First-principles data

AM05 gives Pd2La2GeAs (P-6m2) a near-Fermi-level density of states (DOS, window half-width ≈ 0.2 eV) of 0.580 states/eV per atom.

PBEsol gives AlCuAu2 (P4/mmm) a formation enthalpy of -0.27 eV/atom.

PBEsol gives GaCd2CuS4 (I-4) (remark: doubtful) a static dielectric constant of 11.1.

PET-OMAD-S (machine-learned potential) predicts that AlTi (Pnma) has a formation enthalpy of -0.37 eV/atom. Experiment gives AlTi (P4/mmm) a formation enthalpy of -72.8 kJ/mol (298 K).

HISS gives ZnNi2Sc3 (P4/mmm) a cell volume per atom of 16.6 Å³/atom.

PET-OMAD-S (machine-learned potential) predicts that NaScTe2 (P-42_1m) has a cell volume per atom of 28.0 Å³/atom.

HSE06 predicts that CdCu2SiS2Te2 (Fmm2) (at a pressure of 2 GPa) has a cell volume per atom of 22.9 Å³/atom.

HISS+SOC gives Ba3Sb2S4Te2 (R-3m) a theoretical band gap of 0.86 eV.

r2SCAN gives ScYSe3 (P21/m) (remark: without LO-TO splitting) a highest phonon wavenumber at q = 0 (without LO–TO splitting) of 292 cm⁻¹.

PBE0 gives MgHfIrAl (F-43m) a cell volume per atom of 16.2 Å³/atom.

MVS gives B4 MgSe a theoretical band gap of 4.07 eV. Experiment gives MgSe (zinc blende, F-43m) a band gap of 4.05 eV (300 K).

PET-MAD-S 1.6 (machine-learned potential) gives Ga2IrRu (P4/mmm) a lowest optical phonon frequency at Γ (imaginary shown as negative) of 101.4 cm⁻¹.